PBEsol on HSE06 geometries gives the Nb_Hf-Mg_Hf complex in baddeleyite-type hafnium dioxide (charge -2, spin 1/2, about C1 symmetry, nucleus: Nb with 7 O at 1.92 to 2.31 Å, part of the defect and with the most spin) (remark: transition-metal guests' couplings missed their lab check; much of the isotropic part may be the PAW potential's error; the PAW potential put a test molecule's isotropic part far off; the orbital term is left out, and may be large) an isotropic ⁹³Nb hyperfine coupling a of -131 MHz.

DD-PBE0 on HSE06 geometries gives the Nb_Zr-La_Zr complex in monoclinic zirconium oxide (P2₁/c) (charge -1, spin 1/2, about C1 symmetry, nucleus: Nb with 7 O at 1.98 to 2.29 Å, part of the defect and with the most spin) (remark: transition-metal guests' couplings missed their lab check; much of the isotropic part may be the PAW potential's error; the PAW potential put a test molecule's isotropic part far off; the orbital term is left out, and may be large) an isotropic ⁹³Nb hyperfine coupling a of -237 MHz.